Calculated properties

With DFT (PBEsol), we obtain for Co3Ru2 (P3m1, trigonal) a density of states N(E) averaged over approximately E_F ± 0.4 eV of 1.089 states/eV per atom, a spin polarization near the Fermi level of -18.39 % and a largest local magnetic moment (spin contribution) of 1.683 μB.
Calculations on Si at the Ga position (Si_Ga) in GaMnGe (P4/nmm, tetragonal) (1 out of 8) with DFT (PBEsol) yield a density of states N(E) averaged over approximately E_F ± 0.4 eV of 0.576 states/eV per atom, a spin polarization near the Fermi level of -44.62 %, a total spin moment per cell of 11.26 μB and a largest local magnetic moment (spin contribution) of 1.849 μB.
Calculations on a neutral vacancy on the Mo sublattice (V_Mo) (14-fold site) in Mo6TaTi2 (C2/m, monoclinic) (27-atom host supercell) with DFT (PBEsol) yield a density of states N(E) averaged over approximately E_F ± 0.4 eV of 0.963 states/eV per atom.
With DFT (PBEsol), we obtain for molybdenum mononitride (P3m1, trigonal) a density of states N(E) averaged over approximately E_F ± 0.4 eV of 0.545 states/eV per atom.
Calculations on Zn2Cu4Y (I4/mmm, tetragonal) with DFT (LDA) yield a density of states N(E) averaged over approximately E_F ± 0.4 eV of 0.413 states/eV per atom.
Calculations on Sc3Cu4Sn2 (P31m) with N12 yield a density of states N(E) averaged over approximately E_F ± 0.4 eV of 0.611 states/eV per atom.
With DFT (PBEsol), we obtain for Hf substituting for Ti (site 2 of 4) in Ti5NbC3 (C2/m) (1 in 20) a density of states N(E) averaged over approximately E_F ± 0.4 eV of 0.623 states/eV per atom.
With DFT (r2SCAN), we obtain for Ga2ZnMgSr (I-4m2, tetragonal) a density of states N(E) averaged over approximately E_F ± 0.4 eV of 0.386 states/eV per atom.
Calculations on Br substituting for C in rock-salt HfC (Fm-3m) (1 in 16) with DFT (PBEsol) yield a density of states N(E) averaged over approximately E_F ± 0.4 eV of 0.213 states/eV per atom.
Calculations on Zr at the Fe position (Zr_Fe) (4-fold site) in iron(II,III) oxide (Fd-3m, cubic) (16.7% Zr doping) with TASK yield a density of states N(E) averaged over approximately E_F ± 0.4 eV of 0.495 states/eV per atom, a spin polarization near the Fermi level of -100 %, a total spin moment per cell of 22 μB and a largest local magnetic moment (spin contribution) of 3.994 μB.
Calculations on a neutral vacancy on the N sublattice (V_N) (site 1 of 2) in Mo3TiHf2N6 (P1, triclinic) (36-atom host supercell) with DFT (r2SCAN) yield a density of states N(E) averaged over approximately E_F ± 0.4 eV of 0.336 states/eV per atom.
Calculations on neutral Pt on the Cu site (Pt_Cu) in Cu2Pt7Ba3 (R-3m, rhombohedral) (36-atom host supercell) with DFT (PBEsol) yield a density of states N(E) averaged over approximately E_F ± 0.4 eV of 0.472 states/eV per atom.
Calculations on Ti2WMoS8 (Imm2) with optB88-vdW (remark: doubtful: the average over energy may be far from the value at the Fermi level itself, and can even change the other way) yield a density of states N(E) averaged over approximately E_F ± 0.4 eV of 0.284 states/eV per atom.
With HSE12s, we obtain for O at the N position (O_N) (site 1 of 4) in Zr7HfN8 (P-6m2, hexagonal) (12.5% O doping) a density of states N(E) averaged over approximately E_F ± 0.4 eV of 0.230 states/eV per atom.
Calculations on SnGePbSi5 (Cm, monoclinic) with rev-vdW-DF2 yield a density of states N(E) averaged over approximately E_F ± 0.4 eV of 0.071 states/eV per atom.
Calculations on BaLaTe2 (R3m) with rMS-RPBEl yield a density of states N(E) averaged over approximately E_F ± 0.4 eV of 0.558 states/eV per atom.
With EV93, we obtain for a neutral vacancy on the Cu sublattice (V_Cu) (site 2 of 2) in AlCuPt (P-3m1, trigonal) (36-atom host supercell) a density of states N(E) averaged over approximately E_F ± 0.4 eV of 0.340 states/eV per atom.
With optB88-vdW, we obtain for a neutral Al vacancy (site 1 of 3) in CaAl3Ge (P1) (25-atom cell) a density of states N(E) averaged over approximately E_F ± 0.4 eV of 0.395 states/eV per atom.
Calculations on Al at the Mn position (Al_Mn) (4-fold site) in Mn5CuS8 (I-4m2, tetragonal) (1 out of 10) with DFT (r2SCAN) yield a density of states N(E) averaged over approximately E_F ± 0.4 eV of 0.400 states/eV per atom, a spin polarization near the Fermi level of 98.17 %, a total spin moment per cell of 26 μB and a largest local magnetic moment (spin contribution) of 4.142 μB.
Calculations on neutral H at an interstitial site (H_i) in Ta3MgB8 (P6/mmm, hexagonal) (48-atom host supercell) with HSE12s+SOC yield a density of states N(E) averaged over approximately E_F ± 0.4 eV of 0.186 states/eV per atom.
With DFT (PBEsol), we obtain for S at the B position (S_B) (10-fold site) in Mo5B3 (Fmmm, orthorhombic) (1 out of 12) a density of states N(E) averaged over approximately E_F ± 0.4 eV of 0.556 states/eV per atom.
Calculations on TiNbAu8 (P4/m) with DFT (PBEsol) yield a density of states N(E) averaged over approximately E_F ± 0.4 eV of 0.748 states/eV per atom, a spin polarization near the Fermi level of 11.60 %, a Voigt–Reuss–Hill shear modulus of 37.48 GPa, a modulus of elasticity (Hill average) of 105.2 GPa, a maximum phonon frequency at Γ (simulation cell) of 207.5 cm-1 and a largest local magnetic moment (spin contribution) of 0.287 μB.
With DFT (r2SCAN), we obtain for Ga2Ni3IrMn2 (P-4m2, tetragonal) a density of states N(E) averaged over approximately E_F ± 0.4 eV of 0.367 states/eV per atom, a spin polarization near the Fermi level of -6.31 % and a largest local magnetic moment (spin contribution) of 3.709 μB.
With SG4, we obtain for a neutral vacancy on the Au sublattice (V_Au) (site 2 of 4) in BiCu4Au8 (C2/m, monoclinic) (26-atom host supercell) a density of states N(E) averaged over approximately E_F ± 0.4 eV of 0.368 states/eV per atom.